Calculated properties

According to r²SCAN, PrCoSn2 (P21/m) has a ΔHf of -0.47 eV/atom.
According to RPBE, the (10-10) face of trigonal Ir3Pd13Sb16 (P-3m1) has a H adsorption energy (RPBE) of -0.31 eV, a S adsorption energy (RPBE) of -0.49 eV and a hydrogen adsorption energy minus sulfur adsorption energy calculated with the RPBE functional of 0.19 eV.
According to r²SCAN, the (1 1 2) face of orthorhombic BaPtIn2 (Cmcm) has an E_surf of 0.66 J/m2.
According to r²SCAN, orthorhombic Ti2CuZnSi2 (Pmn2_1) has a cell volume per atom of 14.0 Å^3/atom.
At the HSE06 level, triclinic LiSi6N4 (P1) shows a calculated smallest valence-to-conduction band separation at the same k-point of 1.84 eV.
At the HSE06 level, Mg4Sb2O9 (P-3c1) (carriers: electrons) shows a me* (HSE06, lightest direction) of 0.36 m_e, a me* (HSE06, heaviest direction) of 0.40 m_e, an assured HSE06 electron DOS effective mass of 0.36 m_e, a HSE06 Fermi surface complexity factor for electrons of 1, an assured electron Fermi-surface complexity factor Nv*K* at the HSE06 level of 1 and a smallest HSE06 direct gap between the first and second conduction bands near the band edge of 0.64 eV.
At the HSE06+D3 level, orthorhombic La2TeS2 (Pnma) shows a magnetic moment per atom of 0.00 μB per atom.
According to r²SCAN, tetragonal Ba8Ag2As2Se3S (P-4m2) has a theoretical density of 4.81 g/cm³, a decomposition energy ΔEd (compound minus competing phases) of 107 meV per atom and a cohesion energy of 3.96 eV/atom.
At the r2SCAN+rVV10 level, NaLiGa2Te4 (I-4) shows a theoretical density of 4.46 g/cm³, a decomposition energy ΔEd (compound minus competing phases) of 31 meV per atom and a cohesion energy of 3.04 eV/atom.
At the PBEsol level, the (021) surface of TaNi2Ru (Cmcm) (no spin) shows an E_surf of 2.92 J/m2.
According to r2SCAN+D4, rhombohedral La5Au2Bi3Sb2 (R3m) has a shear modulus of 32 GPa and an elastic modulus of 81 GPa.
According to r²SCAN, Sc5InN5 (P4/mmm) has a ⟨γ⟩_Wulff of 0.53 J/m2, a percentage area of the main crystallographic form in the equilibrium habit of 71 %, a flatness of the Wulff polyhedron of 5.24, an elongation of the equilibrium crystal habit of 1, a sphericity of the Wulff shape of 0.59 and a 5 nm particle formation energy of -1.780 eV/atom.